Calculated properties

vdW-DF3-opt1 predicts that AgNb₂ (No. 139) has a density of states N(E) averaged over approximately E_F ± 0.2 eV of 0.706 states/eV per atom and a ⟨v_F⟩ of 5.295 10⁵ m/s.

DFT-r2SCAN gives TiIrGa5 (P4/mmm) a volume of 16.2 A^3/atom.

DFT-PBEsol gives Fe₃MnN₄ (No. 42) a calculated electronic band gap of 0.00 eV.

DFT-r2SCAN gives Ga₄N₃P (No. 160) (8 GPa) a density of states N(E) averaged over approximately E_F ± 0.2 eV of 0.048 states/eV per atom.